Calculated properties

Ba2CrS4 (space group Pnma, No. 62) by r²SCAN+rVV10 -> electron effective mass 1.30 m₀
ThP2O6F2 (space group P-3m1, No. 164) by r²SCAN+rVV10 -> EFG tensor eigenvalue Vzz for O 9.08 ×10²¹ V/m², asymmetry parameter of the electric field gradient at O 0.17, magnitude of e²qQ/h at the O site 5.62 MHz, highest O NQR frequency 1.68 MHz, EFG tensor eigenvalue Vzz for F 17.3 ×10²¹ V/m², asymmetry parameter of the electric field gradient at F 0.00